Within ωB97M-V//ωB97X-D3(BJ), the gas-phase ion-pair formation e⁻ + SiMe2F → SiMeF⁺ + CH3⁻ + e⁻ (remark: not checked against measurements) is found to have a thermochemical threshold energy at 0 K of 10.96 eV.

the gas-phase dissociative ionization e⁻ + MgF(OH) → MgF + OH⁺ + 2 e⁻ was studied in ωB97M-V//ωB97X-D3(BJ) (remark: not checked against measurements), where its thermochemical threshold energy at 0 K equals 17.63 eV.